| Crystal | Space group | Case | lab value | Functional | Result |
|---|---|---|---|---|---|
| orthorhombic perovskite SrCsCl3 | - | - | - | DFT (r2SCAN) | calculated density 3.05 g/cm3; decomposition energy ΔE_d (compound minus competing phases) -17 meV per atom; cohesive energy 3.91 eV per atom |
| Li2CN2 | I4/mmm | - | - | DFT (r2SCAN) | modulus of rigidity 15 GPa; E 42 GPa |
| V2Tl7O2Br8 | Immm | - | - | r2SCAN+U+rVV10 | magnetic moment per atom 0.00 Bohr magnetons per atom |
| Co4RhO5(OH)5 | P21 | - | - | r2SCAN+U+rVV10 | mean atomic volume 8.1 Å³ per atom |
| NiTi5N3 | P4/mmm | - | - | DFT (r2SCAN) | formation energy -1.39 eV per atom |
| WBaO4 | I-42m | - | WBaO4 (tetragonal, I41/a): density 6.35 g/cm³ | hybrid DFT (HSE06) | theoretical minimum direct energy gap 6.40 eV; calculated density 5.61 g/cm3; decomposition energy ΔE_d (compound minus competing phases) 65 meV per atom |
| ReP2O7 | Pa-3 | - | - | DFT (r2SCAN) | magnetic moment per atom 0.00 Bohr magnetons per atom |
| TiOF | Pna21 | - | - | a test of r2SCAN+U's magnetic order (no splitting calculated) | mean AM spin splitting at the HSE06 level 0.000 eV |
| Pb2HfO4 | Aea2 | - | - | hybrid DFT (HSE06) | theoretical bandgap energy 3.18 eV |
| NaBr2 | R-3m | - | - | DFT (r2SCAN) | magnetic moment per atom 0.00 Bohr magnetons per atom |
| Fe2TlSe2 | I4/mmm | - | - | DFT (r2SCAN) | mean atomic volume 21.7 Å³ per atom |
| TiCu4O4 | Immm | - | - | hybrid DFT (HSE06) | theoretical minimum direct energy gap 1.76 eV; calculated density 5.54 g/cm3 |
| HSi3O5F | Pm | - | - | DFT-PBE | formation energy -2.47 eV per atom |
| MoKF4 | P4/mbm | - | - | DFT-PBE | magnetic moment per atom 0.00 Bohr magnetons per atom |
| luzonite Cu3AsS4 | - | compare: mixture | - | RPBE against the same mixture | RPBE energy relative to the mixture of competing phases 31 meV per atom |
| MnCaO2 | Fd-3m | double counting: following, kelvin: 600 | - | PBEsol+DMFT at 600 K, paramagnetic | theoretical energy gap of the paramagnetic state from dynamical mean-field theory 4.4 eV; max. long-lived local moment m_z (DMFT, PM phase) 4.9 Bohr magnetons; largest unscreened (instantaneous) local moment along one axis within DMFT 4.87 Bohr magnetons |